DFT results

Task: estimate the r²SCAN result for Cu2ZnCdV2O8 in C2/m (+4.5% biaxial strain in the (001) plane, other dimensions held) (remark: doubtful: two programs disagree under PBEsol).
Answer: theoretical direct band gap 1.317 eV

Q: What does r²SCAN give for InVO₂ in R3̄m (sheared by +4.5% between the [0001] and [11̄00] axes)?
A: The net magnetization is 0.46 μ_B/atom.

Task: estimate the SevenNet-0 (machine-learned potential) result for Ni₃CuAl₄ in P4/mmm.
Answer: average volume per atom 12.4 Å3/atom

Q: What does GGA-PBEsol give for Ge₄S₆SeTe in R3m?
A: The heat of formation is -0.19 eV/atom.

Q: What does rVV10 give for Hf3S2 in I4/mmm?
A: The theoretical VBM–CBM gap is 0.00 eV.

Q: What does GGA-PBEsol give for Hf₂InO in R3m?
A: The directionally averaged resistivity–mean free path product is 16.31 10⁻¹⁶ Ω m², the basal-plane ρλ is 18.53 10⁻¹⁶ Ω m², the ρλ product along [001] is 13.15 10⁻¹⁶ Ω m², the Poisson's ratio ν_H in the Hill approximation is 0.341, the longitudinal wave velocity of the polycrystalline aggregate is 4.115 km/s and the aggregate shear-wave velocity V_S is 2.022 km/s.

Task: estimate the optB88-vdW result for RbLi₂PBr₆ in R3̄.
Answer: heat of formation -1.56 eV/atom

Q: What does HLE16 give for NaSnBr₃ in Cmc2₁ (+1.5% biaxial (010) strain at constant perpendicular cell length)?
A: The theoretical VBM–CBM gap is 3.33 eV.